harmonic transition-state theory on rev-vdW-DF2 run on the reaction Ir(cyclo[CCHCHCHCH])(C2H4)2* → Ir(C2H4)2* + cyclo[CCHCHCHCH]* on Ir(100) (remark: this method missed its lab check on barriers; a bond is so stretched that an adsorbate may be little more than its pieces) finished: log10 k_b (s⁻¹ per site, unit coverages) at 300 °C = 7.5
harmonic transition-state theory on RPBE//rev-vdW-DF2 run on surface reaction SiH2Cl2_ad → SiHCl2_ad + H_ad on Si-terminated TaSi2(10-12) in the presence of 7.9 coadsorbed Br per nm², A = 1.53 nm² (remark: the surface itself rearranges; the layer rearranges into a higher form than its reference, and a lower one may exist; the layer has a lower arrangement that the search missed; may include a further rebuilding of the surface; the barrier may be far too high, as the top wasn't joined to the reactant; no saddle, as the path falls straight to the products) finished: log10 k_b (s⁻¹ per site, unit coverages) at 300 °C = 1.8
harmonic transition-state theory on r²SCAN+rVV10//rev-vdW-DF2 run on reaction HI* → H* + I* on Ru(0001) precovered with 1.3 dmpd per nm², 1.59 nm² cell, dmpd: 2,4-dimethylpentadienyl (remark: the same calculation in rev-vdW-DF2 missed its lab check on clean surfaces' barriers; the saddle is mainly another motion than the bond's breaking) finished: log10 k_b (s⁻¹ per site, unit coverages) at 300 °C = -10.6
harmonic transition-state theory on RPBE//rev-vdW-DF2 run on the reaction CoCl2* → CoCl* + Cl* on Al/Co-terminated CoAl(110) precovered with 5.5 C2H5 per nm², 0.91 nm² cell (remark: the program warned about an electronic state; the layer rearranges into a higher form than its reference, and a lower one may exist; the saddle has no imaginary mode on a rigid slab; the search may have missed a lower arrangement of the layer) finished: log10 k_b (s⁻¹ per site, unit coverages) at 300 °C = 5.3
harmonic transition-state theory on RPBE//rev-vdW-DF2 run on splitting of surface-bound WCl into surface-bound W and Cl on (112)-oriented, Si-terminated tetragonal WSi2 predosed with oxygen to a surface density of 14.5 atoms/nm², A = 1.24 nm² (remark: the surface itself rearranges; the layer rearranges into a higher form than its reference, and a lower one may exist; an adsorbed state may be short-lived; the layer has a lower arrangement that the search missed; the barrier may be too high, as the path starts above the reactants' lowest state; may include a further rebuilding of the surface; no saddle, and the path may rise further) finished: log10 k_b (s⁻¹ per site, unit coverages) at 300 °C = -5.5
harmonic transition-state theory on rev-vdW-DF2 run on elementary step Al(CH3)2(ads) + CuI(ads) → Al(CH3)2I(ads) + Cu(ads) on θ-CuAl2(101) (Al/Cu termination) (remark: this method missed its lab check on barriers; an adsorbate has partly split) finished: log10 k_b (s⁻¹ per site, unit coverages) at 300 °C = 10.4
harmonic transition-state theory on RPBE//rev-vdW-DF2 run on surface reaction CH3CH2OH_ads → CH2CH2OH_ads + H_ads on Mo(110) with 2.9 × 10¹⁴ cm⁻² of preadsorbed (CH3)3CN, A = 1.75 nm² finished: log10 k_b (s⁻¹ per site, unit coverages) at 300 °C = 4.4, log10 of the reactive uptake coefficient at 300 °C, excluding site blocking by the layer = -21.3
harmonic transition-state theory on optB88-vdW//rev-vdW-DF2 run on the reaction Al(CH3CH(CH2)CH3)3* + ZrF4* → Al(CH3CH(CH2)CH3)3F* + ZrF3* on Al-terminated D023-ZrAl3(110) (remark: the same calculation in rev-vdW-DF2 missed its lab check on barriers; the path may rise further; only an estimate, as no saddle converged; a reactant or product has no intact minimum) finished: log10 k_b (s⁻¹ per site, unit coverages) at 300 °C = 2.6
harmonic transition-state theory on RPBE//rev-vdW-DF2 run on splitting of Si3H8* into SiH3SiH2* and SiH3* on the silicon-terminated (110) face of Mo3Si already carrying 14.8 adsorbed fluorine atoms per square nanometer, A = 1.35 nm² (remark: the surface itself rearranges; the layer rearranges into a higher form than its reference, and a lower one may exist; the layer rearranges into a lower form than its reference; the layer has a lower arrangement that the search missed; counts from the reactant's rearranged layer; the top may be too high, as its layer is in a higher form than the reactant's; may include a further rebuilding of the surface; the barrier may be too low, as DFT didn't follow the whole path; an earlier saddle may be higher) finished: log10 k_b (s⁻¹ per site, unit coverages) at 300 °C = -15.2
harmonic transition-state theory on rev-vdW-DF2 run on reaction Ni(EtCp)2* → Ni(cyclo[C(CHCH3)CHCHCHCH])(EtCp)* + H* on Ni/Si-terminated NiSi(010) (axes b < a < c) (remark: this method missed its lab check on barriers; an adsorbate's ring lies on the surface, and has nearly left its metal) finished: log10 k_b (s⁻¹ per site, unit coverages) at 300 °C = -4.9
harmonic transition-state theory on RPBE//rev-vdW-DF2 run on reaction Sc(MeCp)3* + H* → Sc(MeCp)2* + MeCpH* on Sc/Si-terminated ScSi(010) (axes c < a < b), MeCpH: 1-methylcyclopentadiene (remark: the saddle is only one stage's, and another may be higher; DFT didn't follow the whole path) finished: log10 k_b (s⁻¹ per site, unit coverages) at 300 °C = 2.8
harmonic transition-state theory on RPBE//rev-vdW-DF2 run on SiH2I2* dissociation to SiHI2* and H* on the Co/Si-terminated CoSi(100) surface with 13.7 preadsorbed Si atoms per nm², A = 1.17 nm² finished: log10 k_b (s⁻¹ per site, unit coverages) at 300 °C = -1.8, log10 of the reaction probability per gas-surface collision at 300 °C = -10.4
harmonic transition-state theory on optB88-vdW//rev-vdW-DF2 run on H2* → 2H* step on Rh(211) precovered with methylcyclopentadienyl (MeCp) at 2.2 per nm², A = 1.78 nm² (remark: the same calculation in rev-vdW-DF2 missed its lab check on clean surfaces' barriers; no saddle, as the path falls straight to the products) finished: log10 k_b (s⁻¹ per site, unit coverages) at 300 °C = 8.0
harmonic transition-state theory on RPBE//rev-vdW-DF2 run on the reaction SiFI3* → SiFI2* + I* on Si/Ti-terminated C54-TiSi2(131) (axes a < b < c) (remark: it probably has a faster way to split; no saddle, as the path falls straight to the products) finished: log10 k_b (s⁻¹ per site, unit coverages) at 300 °C = -0.2, log10 of the reaction probability per gas-surface collision at 300 °C = 0.0
harmonic transition-state theory on optB88-vdW//rev-vdW-DF2 run on reaction Hf(MeCp)2(NH)* + H* → Hf(MeCp)(NH)* + MeCpH* on Hf/N-terminated HfN(100), MeCpH: 1-methylcyclopentadiene (remark: the same calculation in rev-vdW-DF2 missed its lab check on barriers; the barrier may be far too high, as the path may not begin at the reactant's lowest pose; only an estimate, as no saddle converged) finished: log10 k_b (s⁻¹ per site, unit coverages) at 300 °C = 4.4
harmonic transition-state theory on r²SCAN+rVV10//rev-vdW-DF2 run on reaction NH3* + Cl* → NH2* + HCl* on Al-terminated Ni2Al3(10-11) (remark: the same calculation in rev-vdW-DF2 missed its lab check on barriers) finished: log10 k_b (s⁻¹ per site, unit coverages) at 300 °C = 8.9
harmonic transition-state theory on RPBE//rev-vdW-DF2 run on reaction HCl* → Cl* + H* on Si-terminated MnP-type RhSi(011) (axes b < a < c) precovered with 8.8 Cl per nm², A = 1.58 nm² (remark: the saddle has no imaginary mode on a rigid slab) finished: log10 k_b (s⁻¹ per site, unit coverages) at 300 °C = 3.9
harmonic transition-state theory on RPBE//rev-vdW-DF2 run on surface reaction Si3H8_ad → SiH3SiH2SiH2_ad + H_ad on Si-terminated NbSi2(10-12) in the presence of 5.2 coadsorbed I per nm², A = 1.53 nm² (remark: the layer rearranges into a higher form than its reference, and a lower one may exist; the surface itself rearranges; no saddle, as the path falls straight to the products) finished: log10 k_b (s⁻¹ per site, unit coverages) at 300 °C = 6.6
harmonic transition-state theory on optB88-vdW//rev-vdW-DF2 run on the reaction SiH3Cl* → SiH3* + Cl* on Si-terminated PtSi(011) (axes b < a < c) precovered with 5.1 F per nm², 1.58 nm² cell (remark: the same calculation in rev-vdW-DF2 missed its lab check on clean surfaces' barriers; the surface itself rearranges; the layer rearranges into a higher form than its reference, and a lower one may exist) finished: log10 k_b (s⁻¹ per site, unit coverages) at 300 °C = 1.0
harmonic transition-state theory on r²SCAN+rVV10//rev-vdW-DF2 run on the reaction CH3N* → CH3* + N* on Si/Ti-terminated Ti5Si3(0001) (remark: the same calculation in rev-vdW-DF2 missed its lab check on barriers; run without spin, with rev-vdW-DF2's change with spin added; the program warned about an electronic state; an adsorbed atom has sunk below the surface) finished: log10 k_b (s⁻¹ per site, unit coverages) at 300 °C = -25.1